Calculated properties

Compound & Symmetry & Case & Method & Highest power factor over relaxation time (300 K) [×10¹⁰ W/(m K² s)] & Highest power factor over relaxation time (600 K) [×10¹⁰ W/(m K² s)] & Highest power factor over relaxation time (900 K) [×10¹⁰ W/(m K² s)] \\
\hline
Ba2Sn3O8 & C2/m, No. 12 & negative charge carriers (e⁻) & r2SCAN + spin-orbit coupling & 2.6 & 7.2 & 13 \\